Computed values

* Co$_2$CsAs$_2$ (I4/mmm, tetragonal): r2SCAN 5p-projected electron count per Cs site in the occupied bands 5.9, centre of gravity of the occupied Cs 5p states with respect to the Fermi energy -10.08 eV, 3d-projected electron count per Co site in the occupied bands 8.0, centre of gravity of the occupied Co 3d states with respect to the Fermi energy -2.19 eV, 4s-projected electron count per As site in the occupied bands 1.7, centre of gravity of the occupied As 4s states with respect to the Fermi energy -11.78 eV
* Co$_5$V$_4$As$_5$ (I$\bar{4}$, tetragonal): r2SCAN 4p-projected electron count per As site in the occupied bands 3.8, As 4p-band center vs. VBM (occupied states) -3.85 eV
* Ni3(PO4)2 (Cmce): r2SCAN+U 3d-projected electron count per Ni site in the occupied bands 8.2, Ni 3d-band center vs. VBM (occupied states) -2.70 eV, 3p-projected electron count per P site in the occupied bands 1.0, P 3p-band center vs. VBM (occupied states) -5.74 eV, 2p-projected electron count per O site in the occupied bands 5.1, O 2p-band center vs. VBM (occupied states) -3.47 eV
* InSr$_2$N$_2$ (Cmce, orthorhombic): r2SCAN 5s-projected electron count per In site in the occupied bands 1.1, centre of gravity of the occupied In 5s states with respect to the Fermi energy -5.42 eV, 5p-projected electron count per In site in the occupied bands 1.7, centre of gravity of the occupied In 5p states with respect to the Fermi energy -2.35 eV, 2p-projected electron count per N site in the occupied bands 4.5, centre of gravity of the occupied N 2p states with respect to the Fermi energy -1.19 eV
* V$_2$O$_6$H$_3$ (P$\bar{1}$, triclinic): r2SCAN+U 3d-projected electron count per V site in the occupied bands 2.9, V 3d-band center vs. VBM (occupied states) -4.56 eV, 2p-projected electron count per O site in the occupied bands 4.8, O 2p-band center vs. VBM (occupied states) -4.31 eV, 1s-projected electron count per H site in the occupied bands 0.3, H 1s-band center vs. VBM (occupied states) -7.64 eV
* C14H14Cl2N4Zn (P21): r2SCAN+rVV10 1s-projected electron count per H site in the occupied bands 0.7, H 1s-band center vs. VBM (occupied states) -5.54 eV, 3p-projected electron count per Cl site in the occupied bands 5.7, Cl 3p-band center vs. VBM (occupied states) -1.08 eV
* CrMn$_4$Te$_8$ (C2/m, monoclinic): r2SCAN+rVV10 3d-projected electron count per Mn site in the occupied bands 5.5, centre of gravity of the occupied Mn 3d states with respect to the Fermi energy -3.59 eV, 3d-projected electron count per Cr site in the occupied bands 4.9, centre of gravity of the occupied Cr 3d states with respect to the Fermi energy -2.41 eV, 5s-projected electron count per Te site in the occupied bands 1.9, centre of gravity of the occupied Te 5s states with respect to the Fermi energy -11.45 eV
* GaCu$_2$Mg$_3$Ca$_2$ (Cm, monoclinic): r2SCAN 3d-projected electron count per Cu site in the occupied bands 9.8, centre of gravity of the occupied Cu 3d states with respect to the Fermi energy -3.15 eV, 4s-projected electron count per Ga site in the occupied bands 1.7, centre of gravity of the occupied Ga 4s states with respect to the Fermi energy -5.96 eV, 4p-projected electron count per Ga site in the occupied bands 3.5, centre of gravity of the occupied Ga 4p states with respect to the Fermi energy -1.75 eV
* Ba2Zn3InGa4 (P-4m2): r2SCAN 5p-projected electron count per Ba site in the occupied bands 5.9, centre of gravity of the occupied Ba 5p states with respect to the Fermi energy -13.38 eV, 3d-projected electron count per Zn site in the occupied bands 10, centre of gravity of the occupied Zn 3d states with respect to the Fermi energy -7.32 eV, 5s-projected electron count per In site in the occupied bands 1.1, centre of gravity of the occupied In 5s states with respect to the Fermi energy -5.92 eV
* Pt$_{14}$WNb (P4/mmm, tetragonal): r2SCAN 4d-projected electron count per Nb site in the occupied bands 4.0, centre of gravity of the occupied Nb 4d states with respect to the Fermi energy -3.99 eV, 5d-projected electron count per W site in the occupied bands 4.7, centre of gravity of the occupied W 5d states with respect to the Fermi energy -4.02 eV, 5d-projected electron count per Pt site in the occupied bands 8.9, centre of gravity of the occupied Pt 5d states with respect to the Fermi energy -3.60 eV
* NpYSrO$_6$ (P$\bar{3}$1c, trigonal): r2SCAN 2p-projected electron count per O site in the occupied bands 4.7, O 2p-band center vs. VBM (occupied states) -1.79 eV
* CuPdMgY (F$\bar{4}$3m, cubic): r2SCAN 4d-projected electron count per Y site in the occupied bands 2.4, centre of gravity of the occupied Y 4d states with respect to the Fermi energy -2.27 eV, 4d-projected electron count per Pd site in the occupied bands 9.4, centre of gravity of the occupied Pd 4d states with respect to the Fermi energy -3.24 eV, 3d-projected electron count per Cu site in the occupied bands 9.8, centre of gravity of the occupied Cu 3d states with respect to the Fermi energy -3.05 eV
* YRh2In2 (P21/m): r2SCAN 4d-projected electron count per Y site in the occupied bands 1.9, centre of gravity of the occupied Y 4d states with respect to the Fermi energy -2.58 eV, 4d-projected electron count per Rh site in the occupied bands 8.5, centre of gravity of the occupied Rh 4d states with respect to the Fermi energy -2.15 eV, 5s-projected electron count per In site in the occupied bands 1.1, centre of gravity of the occupied In 5s states with respect to the Fermi energy -6.08 eV
* MgRa$_2$PoO$_6$ (Fm$\bar{3}$m, cubic): r2SCAN 6p-projected electron count per Po site in the occupied bands 1.3, Po 6p-band center vs. VBM (occupied states) -4.42 eV, 2p-projected electron count per O site in the occupied bands 5.2, O 2p-band center vs. VBM (occupied states) -1.53 eV
* Y2Ni2Al (Cmmm): r2SCAN 4d-projected electron count per Y site in the occupied bands 2.2, centre of gravity of the occupied Y 4d states with respect to the Fermi energy -2.23 eV, 3d-projected electron count per Ni site in the occupied bands 8.9, centre of gravity of the occupied Ni 3d states with respect to the Fermi energy -1.92 eV, 3p-projected electron count per Al site in the occupied bands 2.3, centre of gravity of the occupied Al 3p states with respect to the Fermi energy -2.02 eV
* C$_{17}$H$_{13}$ClCuN$_2$O$_6$ (P$\bar{1}$, triclinic): r2SCAN+rVV10 2p-projected electron count per C site in the occupied bands 2.7, C 2p-band center vs. VBM (occupied states) -5.31 eV, 2p-projected electron count per O site in the occupied bands 4.7, O 2p-band center vs. VBM (occupied states) -4.09 eV, 3p-projected electron count per Cl site in the occupied bands 1.4, Cl 3p-band center vs. VBM (occupied states) -8.41 eV
* PdYF$_5$ (P$\bar{1}$, triclinic): r2SCAN 4d-projected electron count per Y site in the occupied bands 0.9, Y 4d-band center vs. VBM (occupied states) -4.72 eV, 4d-projected electron count per Pd site in the occupied bands 8.4, Pd 4d-band center vs. VBM (occupied states) -1.12 eV, 2p-projected electron count per F site in the occupied bands 5.6, F 2p-band center vs. VBM (occupied states) -4.18 eV
* Fr$_3$Te$_2$Se$_2$ (P$\bar{1}$, triclinic): r2SCAN+rVV10 5s-projected electron count per Te site in the occupied bands 1.9, centre of gravity of the occupied Te 5s states with respect to the Fermi energy -10.63 eV, 5p-projected electron count per Te site in the occupied bands 4.5, centre of gravity of the occupied Te 5p states with respect to the Fermi energy -1.99 eV, 4p-projected electron count per Se site in the occupied bands 4.7, centre of gravity of the occupied Se 4p states with respect to the Fermi energy -1.88 eV
* Bi$_2$ScNaCs$_2$ (Ibam, orthorhombic): r2SCAN+rVV10 6p-projected electron count per Bi site in the occupied bands 4.5, Bi 6p-band center vs. VBM (occupied states) -1.14 eV
* Ga$_2$Ir$_2$Y (I4/mmm, tetragonal): r2SCAN 4d-projected electron count per Y site in the occupied bands 1.8, centre of gravity of the occupied Y 4d states with respect to the Fermi energy -3.09 eV, 5d-projected electron count per Ir site in the occupied bands 8.1, centre of gravity of the occupied Ir 5d states with respect to the Fermi energy -2.91 eV, 4s-projected electron count per Ga site in the occupied bands 1.1, centre of gravity of the occupied Ga 4s states with respect to the Fermi energy -7.28 eV
* ZnMgCaBa (F$\bar{4}$3m, cubic): r2SCAN 5p-projected electron count per Ba site in the occupied bands 6.0, centre of gravity of the occupied Ba 5p states with respect to the Fermi energy -13.76 eV, 3d-projected electron count per Zn site in the occupied bands 10, centre of gravity of the occupied Zn 3d states with respect to the Fermi energy -7.03 eV
* CuIr$_2$La$_2$ (Immm, orthorhombic): r2SCAN 5d-projected electron count per La site in the occupied bands 2.2, centre of gravity of the occupied La 5d states with respect to the Fermi energy -2.80 eV, 4f-projected electron count per La site in the occupied bands 0.2, centre of gravity of the occupied La 4f states with respect to the Fermi energy -2.13 eV, 5d-projected electron count per Ir site in the occupied bands 8.1, centre of gravity of the occupied Ir 5d states with respect to the Fermi energy -2.54 eV
* Zr2O(PO4)2 (Cmce): r2SCAN 4d-projected electron count per Zr site in the occupied bands 1.7, Zr 4d-band center vs. VBM (occupied states) -3.42 eV, 3p-projected electron count per P site in the occupied bands 1.0, P 3p-band center vs. VBM (occupied states) -5.16 eV, 2p-projected electron count per O site in the occupied bands 5.0, O 2p-band center vs. VBM (occupied states) -2.69 eV
* Pt$_3$MoSi$_4$ (Pnma, orthorhombic): r2SCAN 4d-projected electron count per Mo site in the occupied bands 5.6, centre of gravity of the occupied Mo 4d states with respect to the Fermi energy -3.10 eV, 5d-projected electron count per Pt site in the occupied bands 8.9, centre of gravity of the occupied Pt 5d states with respect to the Fermi energy -4.89 eV, 3p-projected electron count per Si site in the occupied bands 2.7, centre of gravity of the occupied Si 3p states with respect to the Fermi energy -4.87 eV